1. HF₂⁻-induced rupture of the Si–Si bond in the model SiGe cluster SiH₂(OH)-Si(SiH₃)₂GeH₃ in water, 3 further explicit waters, etchant at 1 mol/L, an alternative to the lowest path found, associative path: ωB97M-V/C-PCM//B3LYP-D4 (remark: this method missed its lab check; rough, as a constrained structure stands in for a saddle) free energy of activation ΔG_act (25 °C, max. rise from reactants or any prior minimum) 89.7 kJ/mol
2. Si–H oxidation reaction between SiF₃-H and CH3C(O)OOH in water, 3 further explicit waters, etchant at 1 mol/L, multistep oxidation: PBE0-D3(BJ)/SMD//B3LYP-D4 (remark: this method missed its lab check; B3LYP-D4 and ωB97M-V disagree, so the saddle may be misplaced) free energy of activation ΔG_act (25 °C, max. rise from reactants or any prior minimum) 51.5 kJ/mol, log₁₀(k_TST/s⁻¹) per bond (25 °C, [etchant] = 1 M) 3.8
3. aqueous cleavage of the Si-O bond of Si(OSi(OH)3)F2-OSi(OH)3 (a cluster model of SiO2) by HF, 3 further explicit waters, etchant at 1 mol/L, associative path: PBE0-D3(BJ)/SMD//B3LYP-D4 (remark: this method missed its lab check) free energy of activation ΔG_act (25 °C, max. rise from reactants or any prior minimum) 35.5 kJ/mol, log₁₀(k_TST/s⁻¹) per bond (25 °C, [etchant] = 1 M) 6.6
4. aqueous cleavage of the Si-N bond of Si(OSi(OH)3)(OH)2-NHSiH3 (a cluster model of nitride with silica on it) by water, 3 further explicit waters, in pure water, an alternative to the lowest path found, associative path: LC-ωPBE-D3(BJ)/SMD//B3LYP-D4 (remark: this method missed its lab check; ωB97M-V's Si-N barriers are far below those from measured etch rates) free energy of activation ΔG_act (25 °C, max. rise from reactants or any prior minimum) 81.8 kJ/mol